DFT results

DFT-r2SCAN run on TaNb2N3 [P-3m1], C substituting for N (site 4 of 4), 1 in 24 finished: N(E) within ~0.4 eV of E_F = 0.209 states/eV per atom
DFT-r2SCAN run on Rh₄Cu₂B₃ [Amm2], neutral antisite B on the Rh sublattice (B_Rh) (site 3 of 4), simulation box of 36 atoms finished: N(E) within ~0.4 eV of E_F = 0.303 states/eV per atom
optB88-vdW run on NiCuAl₃ [P3m1], Ni-site Fe (Fe_Ni), doped with 25% iron finished: N(E) within ~0.4 eV of E_F = 0.271 states/eV per atom
DFT (LDA) run on ZrTi₅C₆ [P3̄m1], C-site N (N_C) (site 1 of 3), 1 out of 24 finished: N(E) within ~0.4 eV of E_F = 0.170 states/eV per atom
v2-sregTM run on IrCo₂Al₄ [R3̄m] finished: N(E) within ~0.4 eV of E_F = 0.588 states/eV per atom
r²SCAN+rVV10 run on TiMo3Te8 [P-6m2] finished: N(E) within ~0.4 eV of E_F = 0.234 states/eV per atom
DFT-PBEsol run on BaAuSn [Imm2], neutral Au vacancy, 24-atom cell finished: N(E) within ~0.4 eV of E_F = 0.367 states/eV per atom
EV93 run on Sr₂TiTaO₆ [Fm3̄m], neutral antisite Ti on the Ta sublattice (Ti_Ta), simulation box of 40 atoms finished: N(E) within ~0.4 eV of E_F = 0.208 states/eV per atom
r²SCAN+SOC run on ZrAg₂In [Fm3̄m] finished: N(E) within ~0.4 eV of E_F = 0.373 states/eV per atom
r²SCAN+D3(BJ) run on TiSnS2Se2 [C2/m] finished: N(E) within ~0.4 eV of E_F = 0.250 states/eV per atom
DFT-r2SCAN run on La₃ScNi₈ [Cm] finished: N(E) within ~0.4 eV of E_F = 0.631 states/eV per atom
OFR2 run on Sr2Cu [Pnma], La substituting for Sr (site 1 of 2), 1 in 16 finished: N(E) within ~0.4 eV of E_F = 0.931 states/eV per atom
MS-B86bl run on Ag₂HgSnSe₂Te₂ [Fmm2] finished: N(E) within ~0.4 eV of E_F = 0.145 states/eV per atom
DFT-HSE06 run on Ca₂Au₃InGa₄ [P4̄m2], neutral antisite Ca on the Au sublattice (Ca_Au) (5-fold site), simulation box of 30 atoms finished: N(E) within ~0.4 eV of E_F = 0.332 states/eV per atom
r²SCAN+rVV10 run on Mn₄Ir₇Ge₆ [Im3̄m], Mn-site Fe (Fe_Mn), 1 out of 8 (remark: not the ground state) finished: N(E) within ~0.4 eV of E_F = 0.475 states/eV per atom, spin polarization near E_F = 3.77 %, total magnetic moment per cell = 36.93 μB, maximum site-projected spin moment = 4.290 μB
DFT-r2SCAN run on LaZnGa₃ [P1̄], neutral antisite La on the Zn sublattice (La_Zn), simulation box of 30 atoms finished: N(E) within ~0.4 eV of E_F = 0.311 states/eV per atom